First-principles data

With a mean-field microkinetic model on RPBE//rev-vdW-DF2 (worse than guessing on published processes), we obtain for thermal ALD of PtSi on Si-terminated PtSi(011) (axes b < a < c) from Pt(CH3)2(cod), then SiH4 (doses: 10 Pa for 2 s then 100 Pa for 10 s, with 5 s purges, cod: 1,5-cyclooctadiene) (remark: this model missed its lab check; growth from the precursor alone may be false; the model has no sink for the precursor's carbon, so any that stays limits growth; saturation is unsure, as dense layers rebuild the surface; no growth of PtSi, with solid C favoured; that may be false, as this functional puts deposition too far uphill; not yet steady) a net Pt GPC at 200 °C of 0.00 atoms/nm², a net Si GPC at 200 °C of 0.0063 atoms/nm², a net Pt GPC at 300 °C of 0.0056 atoms/nm² and a net Si GPC at 300 °C of 0.0057 atoms/nm².